Calculated properties

Task: estimate the HSE06 result for tetragonal Np2Rh2Sn [P4/mbm, #127].
Answer: density of states within about 0.2 eV of the Fermi energy 0.542 states/eV per atom, spin polarization near EF 38.03 % and maximum site-projected spin moment 3.411 Bohr magnetons

Task: estimate the OFR2 result for trigonal Sn2ZrS4Te2 [P-3m1, #164] (at a pressure of 2 GPa).
Answer: density of states within about 0.2 eV of the Fermi energy 0.266 states/eV per atom

Task: estimate the PBEsol result for PtPd4Cu3 [Pmmm].
Answer: density of states within about 0.2 eV of the Fermi energy 0.886 states/eV per atom, G_Hill 63.13 GPa, VRH Young's modulus 171.4 GPa, Poisson's ratio (Voigt–Reuss–Hill average) 0.357, vL (polycrystal) 4.777 km/s and S-wave velocity of the polycrystalline material 2.251 km/s

Task: estimate the HSE06+D3(BJ) result for monoclinic TaSn2Se6 [C2/m, #12].
Answer: density of states within about 0.2 eV of the Fermi energy 0.148 states/eV per atom